| Formula | Case | Method | Remark | Shortest As–In bond [Å] | Longest As–In bond length [Å] | Distance from surface As to the bonded Hf atom of the adsorbate [Å] |
|---|---|---|---|---|---|---|
| bare InAs(110) | surface As atom (bonded to 3 In, and to Hf of the adsorbate; 0.4 Å below the adsorbate-free surface's top heavy atom) beside the adsorbed product of the step HfCl4 → HfCl3* + Cl*, coverage 0.64 per nm² | r2SCAN+rVV10 | the product may have lower forms | 2.66 | 2.77 | 2.57 |